Computed values

| formula | space group | theory | result |
|---|---|---|---|
| Ag$_2$TaNbO$_6$ | P4/mmm | DFT (r2SCAN) | n(Ag 4d) per atom summed over filled states 9.9; occupied Ag 4d band center relative to the valence band maximum -1.33 eV; n(Ta 5d) per atom summed over filled states 2.3; occupied Ta 5d band center relative to the valence band maximum -4.34 eV; n(Nb 4d) per atom summed over filled states 2.5; occupied Nb 4d band center relative to the valence band maximum -4.31 eV |
| Ba$_4$NdMn$_3$O$_{12}$ | R$\bar{3}$m | r2SCAN+U | n(O 2p) per atom summed over filled states 5.1; centre of gravity of the occupied O 2p states with respect to the Fermi energy -1.96 eV |
| CaCoP | P4/nmm | r2SCAN+rVV10 | n(Co 3d) per atom summed over filled states 8.0; centre of gravity of the occupied Co 3d states with respect to the Fermi energy -2.23 eV; n(P 3p) per atom summed over filled states 4.1; centre of gravity of the occupied P 3p states with respect to the Fermi energy -4.43 eV |
| C$_{18}$H$_{14}$ClN$_3$O$_3$ | P$\bar{1}$ | r2SCAN+rVV10 | n(C 2p) per atom summed over filled states 2.6; occupied C 2p band center relative to the valence band maximum -5.10 eV; n(H 1s) per atom summed over filled states 0.6; occupied H 1s band center relative to the valence band maximum -6.40 eV; n(O 2p) per atom summed over filled states 4.5; occupied O 2p band center relative to the valence band maximum -4.43 eV |
| La$_4$FeOS$_6$ | Cm | DFT (r2SCAN) | n(La 5d) per atom summed over filled states 1.5; occupied La 5d band center relative to the valence band maximum -3.33 eV; n(La 4f) per atom summed over filled states 0.2; occupied La 4f band center relative to the valence band maximum -2.41 eV; n(Fe 3d) per atom summed over filled states 6.4; occupied Fe 3d band center relative to the valence band maximum -3.53 eV |
| Sc2Pt4InSi | Amm2 | DFT (r2SCAN) | n(In 5p) per atom summed over filled states 2.4; centre of gravity of the occupied In 5p states with respect to the Fermi energy -3.69 eV; n(Si 3p) per atom summed over filled states 2.8; centre of gravity of the occupied Si 3p states with respect to the Fermi energy -4.58 eV |
| C$_{10}$H$_{14}$CoN$_8$O$_2$ | C2/m | r2SCAN+rVV10 | n(Co 3d) per atom summed over filled states 7.2; occupied Co 3d band center relative to the valence band maximum -1.96 eV; n(C 2p) per atom summed over filled states 2.4; occupied C 2p band center relative to the valence band maximum -6.14 eV; n(O 2p) per atom summed over filled states 4.7; occupied O 2p band center relative to the valence band maximum -4.75 eV |
| Ca$_4$ScNb$_3$N$_8$ | R$\bar{3}$m | DFT (r2SCAN) | n(Sc 3d) per atom summed over filled states 1.4; centre of gravity of the occupied Sc 3d states with respect to the Fermi energy -3.88 eV; n(Nb 4d) per atom summed over filled states 3.1; centre of gravity of the occupied Nb 4d states with respect to the Fermi energy -4.58 eV; n(N 2p) per atom summed over filled states 4.4; centre of gravity of the occupied N 2p states with respect to the Fermi energy -3.97 eV |
| LaNbRu2 | P4/mmm | DFT (r2SCAN) | n(La 5d) per atom summed over filled states 2.3; centre of gravity of the occupied La 5d states with respect to the Fermi energy -2.11 eV; n(La 4f) per atom summed over filled states 0.3; centre of gravity of the occupied La 4f states with respect to the Fermi energy -1.33 eV; n(Nb 4d) per atom summed over filled states 3.9; centre of gravity of the occupied Nb 4d states with respect to the Fermi energy -3.17 eV |
| La$_2$Ni$_3$ZnSn$_4$ | P$\bar{4}$m2 | DFT (r2SCAN) | n(Zn 3d) per atom summed over filled states 9.9; centre of gravity of the occupied Zn 3d states with respect to the Fermi energy -7.73 eV; n(Sn 5s) per atom summed over filled states 1.4; centre of gravity of the occupied Sn 5s states with respect to the Fermi energy -7.75 eV; n(Sn 5p) per atom summed over filled states 3.0; centre of gravity of the occupied Sn 5p states with respect to the Fermi energy -2.90 eV |
| CmHP$_4$O$_{12}$ | P$\bar{1}$ | DFT (r2SCAN) | occupation number n_6d per Cm atom 1.1; centre of the filled Cm 6d band with respect to the valence band maximum -4.20 eV; occupation number n_5f per Cm atom 7.1; centre of the filled Cm 5f band with respect to the valence band maximum -0.44 eV; n(H 1s) per atom summed over filled states 0.3; occupied H 1s band center relative to the valence band maximum -8.35 eV |
| La2Zn3In | Fmmm | DFT (r2SCAN) | n(La 5d) per atom summed over filled states 2.5; centre of gravity of the occupied La 5d states with respect to the Fermi energy -1.76 eV; n(La 4f) per atom summed over filled states 0.1; centre of gravity of the occupied La 4f states with respect to the Fermi energy -1.11 eV; n(Zn 3d) per atom summed over filled states 9.9; centre of gravity of the occupied Zn 3d states with respect to the Fermi energy -7.20 eV |
| Nb$_3$SeI$_3$Br$_4$ | P3m1 | r2SCAN+rVV10 | n(Nb 4d) per atom summed over filled states 4.1; occupied Nb 4d band center relative to the valence band maximum -2.28 eV; n(Se 4p) per atom summed over filled states 4.2; occupied Se 4p band center relative to the valence band maximum -2.86 eV; n(I 5p) per atom summed over filled states 5.2; occupied I 5p band center relative to the valence band maximum -2.50 eV |
| CsTa2S4 | Pnnm, no. 58 | r2SCAN+rVV10 | n(Cs 5p) per atom summed over filled states 6.0; centre of gravity of the occupied Cs 5p states with respect to the Fermi energy -9.61 eV; n(Ta 5d) per atom summed over filled states 3.9; n(S 3p) per atom summed over filled states 4.6; centre of gravity of the occupied S 3p states with respect to the Fermi energy -3.71 eV |
| BaPdCuSn$_2$ | P4/nmm | DFT (r2SCAN) | n(Sn 5s) per atom summed over filled states 1.6; centre of gravity of the occupied Sn 5s states with respect to the Fermi energy -7.26 eV; n(Sn 5p) per atom summed over filled states 3.1; centre of gravity of the occupied Sn 5p states with respect to the Fermi energy -2.43 eV |
| RaHgAs$_2$O$_7$ | P$\bar{1}$ | DFT (r2SCAN) | n(O 2p) per atom summed over filled states 5.0; occupied O 2p band center relative to the valence band maximum -2.68 eV |